{"formula": "NH3(ads) → NH2(ads) + H(ads) on Me-amd-precovered (2.5 nm⁻²) Ir(111)", "case": "1.61 nm² cell, Me-amd: N,N'-dimethylacetamidinate", "xc": "harmonic transition-state theory on optB88-vdW//rev-vdW-DF2", "remark": "the same calculation in rev-vdW-DF2 missed its lab check on clean surfaces' barriers; any barrier to entering the layer is left out", "common logarithm of the reaction probability per surface collision from the gas phase at 300 °C, layer blocking not included": -4.5}
{"formula": "niobium disilicide (NbSi2)", "sg": "P6222", "case": "Ga impurity, rich limits set by the pure elements or spontaneous vacancies, ignoring other compounds", "xc": "optB86b-vdW on r2SCAN geometries", "remark": "not checked against measurements", "Nb-rich equilibrium activation enthalpy of interstitial diffusion, with its most stable site as the zero of energy [eV]": 4.48, "Si-rich equilibrium activation enthalpy of interstitial diffusion, with its most stable site as the zero of energy [eV]": 3.68}
{"formula": "α-aluminium oxide", "sg": "R-3c", "case": "Ga–Cl complex (Ga_Al–Cl_O), charge +2, spin 1/2, about C1 symmetry, nucleus: O with 4 Al at 1.90 to 2.10 Å, 2.34 Å from the atom with the most spin", "xc": "r2SCAN on HSE06 geometries", "remark": "in a test radical the isotropic part was over 25% off the all-electron value", "isotropic hyperfine parameter a for ¹⁷O [MHz]": -53.0, "electron–nuclear dipolar coupling constant T for ¹⁷O (A∥ = A_iso + 2T) [MHz]": -52.2}
{"formula": "4H-carborundum", "case": "defect pair of vanadium on the Si site and Mg on the Si site, 4H polytype, charge 0, spin 1/2, on the hexagonal site of Si and the quasi-cubic site of Si, about C1 symmetry, nucleus: Mg with 4 C at 2.06 to 2.16 Å, part of the defect, 2.16 Å from the atom with the most spin", "xc": "PBEsol on HSE06 geometries", "CQ(²⁵Mg) [MHz]": -10.9, "site spin magnetisation (Voronoi-cell integration) [electrons]": 0.046}
{"formula": "amorphous SiO2 surface at a coverage of 4.1 OH per nm²", "case": "C atom (in C2H5OSb; bonded to 2 H, O and C) of the adsorbed product of the step O-H* + O-Sb(OEt)2* → (O)2Sb(OEt)* + EtOH (earlier: Sb(OEt)3 binds at O-H and loses OEt as EtOH), coverage 0.69 per nm²", "xc": "r2SCAN ΔSCF on r2SCAN+rVV10 geometries", "remark": "not checked against measurements; one small patch, and a learned potential made the glass; the surface is metastable, as it has a lower form; the product may have lower forms", "initial-state part of the C 1s shift (relative to C bonded to 2 H, O and C in gaseous Sb(OEt)3) [eV]": 0.40}
{"formula": "Mo interstitial in a-La2Si2O7", "case": "charge +1, mean over cells' lowest sites", "xc": "r2SCAN meta-GGA", "remark": "a learned potential made the glass", "Mo Bader charge [e]": 0.96, "total magnetization [μB]": 3}
{"formula": "the product complex of the gas-phase ligand exchange Ta(CH3)3Cl2 + AlCl3 → Ta(CH3)2Cl3 + Al(CH3)Cl2", "case": "singlet", "xc": "ωB97X-D3(BJ)", "S − S(separated reactants) at 298 K and 1 bar [J/(mol K)]": -159.5, "length of the additional Ta-Cl bond between the two reactants [angstrom]": 2.72, "Ta-Cl MBO (additional reactant–reactant bond)": 0.39, "length of the additional Cl-Al bond between the two reactants [angstrom]": 2.29, "Cl-Al MBO (additional reactant–reactant bond)": 0.64, "Hirshfeld partial charge summed over the first reactant's atoms [e]": 0.09}
{"formula": "polar orthorhombic (Pca21) HfO2 with Mg on 6.25% of the cation sites and Ta on 12.5% of the cation sites", "case": "stress-free, one quasi-random Hf26Ta4Mg2O64 cell, uniform polarization reversal through the tetragonal structure", "xc": "r2SCAN meta-GGA", "remark": "the same calculation in r2SCAN+rVV10 missed its lab check; the tetragonal structure is distorted; real films switch at far lower fields", "Ec (intrinsic, max. path slope, forward) [MV/cm]": 13.2, "Ec (intrinsic, max. path slope, backward) [MV/cm]": 14.8}
{"formula": "wurtzite GaN", "sg": "P63mc", "case": "W on Ga's site, charge +2, spin 1/2, about Cs symmetry, nucleus: Ga with 4 N at 1.92 to 2.01 Å, 3.23 Å from the atom with the most spin", "xc": "DD-PBE0 on HSE06 geometries", "⁶⁹Ga quadrupole coupling constant [MHz]": 24.7, "site spin magnetisation (Voronoi-cell integration) [electrons]": 0.015}
{"formula": "ferroelectric orthorhombic hafnium dioxide", "case": "Y on the Hf site, charge 0, spin 1/2, about C1 symmetry, nucleus: Y with 7 O at 2.15 to 2.43 Å, part of the defect, 4.67 Å from the atom with the most spin", "xc": "DD-PBE0 on HSE06 geometries", "remark": "a lower, rearranged state exists; the defect's images may have set the spin's place; the electron may be partly the host's own; the isotropic part lacks core polarization", "A_iso(⁸⁹Y) [MHz]": -2.57, "Y-89 axial HFCC b (A∥ = a_iso + 2b) [MHz]": -1.67}
{"formula": "Ca,Ta-codoped polar orthorhombic HfO2 (Pca2₁) with 6.25% Ca and 12.5% Ta on the cation sites", "case": "stress-free, one quasi-random Hf26Ta4Ca2O64 cell, uniform polarization reversal through the tetragonal structure", "xc": "r2SCAN+rVV10", "remark": "this method missed its lab check; real films switch at far lower fields", "Ec (intrinsic, max. path slope, forward) [MV/cm]": 13.7, "Ec (intrinsic, max. path slope, backward) [MV/cm]": 17.1}
{"formula": "InAlP2 in the P-4m2 structure with 3.12% substitution of In by C (3.4×10²⁰ cm⁻³)", "case": "ordered alloy, periodic array of neutral dopants, at the undoped r2SCAN lattice, site symmetry m, no spin-orbit coupling", "xc": "TASK on r2SCAN geometries", "remark": "not checked against measurements; another form is close in energy, and other methods may prefer it", "calculated mean energy of the second-lowest minority-spin impurity band in the gap above the valence band edge [eV]": 2.34, "calculated lower band edge of the second-lowest minority-channel impurity band in the gap above EV [eV]": 2.07, "calculated E_max of the second-lowest minority-spin gap-state band above the VB edge [eV]": 2.53, "filling fraction of the second-lowest in-gap impurity band in the minority-spin channel [%]": 0.0, "C-projected weight of the second-lowest minority-spin IB in the gap [%]": 14, "2nd-lowest minority-spin in-gap IB weight on C's neighbors [%]": 26}
{"formula": "diamond cubic Si", "sg": "Fd-3m", "case": "Sn on Si's site next to Te on Si's site, charge 0, atom: Si with 3 Si at 2.33 to 2.34 Å and 1 Te at 2.63 Å, 2.6 Å from the defect", "xc": "HSE06 ΔSCF on r2SCAN geometries", "remark": "such values missed their lab check; one k-point can split like atoms by about 0.3 eV; the frozen core may make Si's shifts 10 to 20% too large; less sure, as charge may have moved towards the hole", "Si 2p core-level binding energy shift from the defect-free crystal [eV]": 0.17}
{"formula": "the reaction CoCp(CO)2* → Co(CO)2* + (Cp)* on Si-terminated CoSi2(111) precovered with 16.1 Si per nm²", "case": "1.49 nm² cell", "xc": "RPBE//rev-vdW-DF2", "remark": "DFT didn't follow the whole path; the reactant is unbound in this method, so this means little", "forward activation barrier from the adsorbed reactant [eV]": 0.44}
{"formula": "copper (Cu)", "sg": "Fm-3m", "case": "cleavage along a (100) plane doped with Si at Cu sites, 3.92 Si per nm² or 1 per 4 primitive cells of the plane, neutral cell, cut between atomic planes 1.79 Å apart, with Si in the crystal before cleaving", "xc": "r2SCAN meta-GGA", "net Bader charge of silicon [e]": 0.12, "shortest silicon-copper distance [angstrom]": 2.528}
{"formula": "Al2O3 on (0001) Al0.25Ga0.75N", "case": "Al atom (bonded to 4 O at 1.73 to 1.81 Å; 2.2 Å from the defect's centre; 2.6 Å into the amorphous Al2O3 from the interface at the Ga face (0001) of Al0.25Ga0.75N) at an O vacancy (charge +2; 3.0 Å into the amorphous Al2O3 from the interface at the Ga face (0001) of Al0.25Ga0.75N) in a stack", "xc": "PBEsol ΔSCF on HSE06 geometries", "remark": "atoms' shifts narrowly missed their lab check; one small model of the interface; the glass has partly ordered; the frozen core made Al's shifts 12% off in test molecules; includes this model's interface dipole", "Al 2p XPS peak shift towards higher binding energy from the mean peak position inside defect-free Al0.25Ga0.75N [eV]": 1.60, "initial-state contribution to the Al 2p core-level shift relative to the mean line position inside defect-free Al0.25Ga0.75N [eV]": 0.98, "screening contribution to the Al 2p core-level shift, referenced to the average inside the Al0.25Ga0.75N without the defect [eV]": 0.62}
{"formula": "beta-Ga2O3", "sg": "C2/m", "case": "Be on Ga's site next to Si on Ga's site, charge 0, at a 4-fold site of Ga, C1 symmetry, local vibrational mode: the 2nd highest of 4", "xc": "HSE06 at r2SCAN's lattice", "remark": "its lab check passed, but had no case like this", "vibrational frequency in the harmonic approximation [cm-1]": 883}
{"formula": "near-interfacial silicon vacancy in a SiO2/Si0.75Ge0.25 heterostructure ((001) orientation, Si0.75Ge0.25 strained in plane to match silicon)", "case": "0.9 Å into the Si0.75Ge0.25 from interface 1, at a site bonded to 2 O + 2 Si", "xc": "HSE06 hybrid DFT", "remark": "one site in one model; the defect moves or rebonds away from this site; this method missed its lab check", "isotropic Si-29 hyperfine coupling constant of the atom with the largest spin density, charge state -1 [MHz]": -446.7}
{"formula": "(110) face of bare molybdenum", "case": "ordered monolayer of the thiol C7H8S (R-SH → RS* + ½ H2, R = benzyl), 3.58 molecules per nm², 1 per cell", "xc": "r2SCAN+rVV10 on rev-vdW-DF2 geometries", "remark": "this kind of calculation missed its lab check; such changes were mostly too negative", "work function shift ΔΦ on coating [eV]": -1.62}
{"formula": "indium(III) phosphide (InP)", "sg": "F-43m", "case": "In-site As in the core of the 30° In-core Shockley partial, Burgers vector 1/6⟨112⟩, line along ⟨110⟩, glide plane (111), core structure: glide set, with its core atoms paired along the line, one defect per 16.7 Å of line", "xc": "HSE06 on r2SCAN geometries", "remark": "not checked against measurements", "most stable charge state at the dislocation core with the Fermi level 65% of the way up the gap [e]": 2, "thermodynamically stable defect charge state in bulk, EF at 65% of the band gap above the VBM [e]": 1, "Fermi level above the bulk VBM at which the defect in the bulk changes between charge states +2 and +1 [eV]": 0.63, "Fermi level above the bulk VBM at which the defect in the bulk changes between charge states +1 and 0 [eV]": 0.91}
{"formula": "wurtzite aluminium nitride", "case": "Zn–Zn complex (Zn_Al–Zn_Al), charge +1, spin 3/2, about Cs symmetry, nucleus: N with 3 Al at 1.87 to 1.91 Å and 1 Zn at 1.98 Å, 3.26 Å from the atom with the most spin, mean of 2 alike", "xc": "HSE06 hybrid DFT", "isotropic ¹⁴N hfcc [MHz]": 3.03, "¹⁴N anisotropic hyperfine constant b (A∥ = a + 2b) [MHz]": 3.73, "¹⁴N nuclear quadrupole coupling constant [MHz]": 2.38, "ηQ": 0.19, "site spin magnetisation (Voronoi-cell integration) [electrons]": 0.247, "l = 0 projected spin population in the atom's PAW sphere [electrons]": 0.007}
{"formula": "a-InGaZnO (In:Ga:Zn = 3:2:1)", "case": "O atom (of a hydroxyl; neighbours Ga at 2.04 Å (which has 5 O), In at 2.23 Å (6 O), In at 2.32 Å (6 O); H at 0.969 Å; 0.97 Å from the defect) at interstitial H (charge -1; as a hydroxyl; nearest metals Ga at 2.5 Å, In at 2.7 Å, In at 2.9 Å, In at 2.9 Å and In at 3.0 Å)", "xc": "LAK ΔSCF on r2SCAN geometries", "remark": "a learned potential made the glass; it may ionize in a larger cell; metals trap two of the electrons, and in HSE06 such forms are almost never as stable as charge +1; includes a lasting rearrangement of the glass; without the cell's charged background, about 0.2 eV higher per unit of positive charge", "XPS chemical shift ΔEb of the O 1s level relative to its mean in the defect-free film [eV]": 1.88}
{"formula": "H atom on hexafluoroacetylacetonate-precovered Rh(111), 1.3 hfac per nm²", "case": "1.57 nm² cell, hfac: hexafluoroacetylacetonate", "xc": "rev-vdW-DF2", "remark": "this method missed its lab check on clean surfaces", "formation energy relative to H2(g) [eV]": -0.50}
{"formula": "isolated W adatom on Ru(0001) covered with 0.25 ML of O", "xc": "r2SCAN+rVV10", "remark": "the slab's magnetism may be an artefact; the added element's arrangement is assumed", "dTS(ad–O), shortest, lowest-barrier hop [angstrom]": 1.83, "elevation above the unadsorbed surface's outermost atom at the activated state of the easiest hop [angstrom]": 0.75, "q_Bader(TS), lowest-barrier hop [e]": 1.57, "abs(μ_spin) on the adatom (Hirshfeld, easiest-hop saddle) [μB]": 0.00}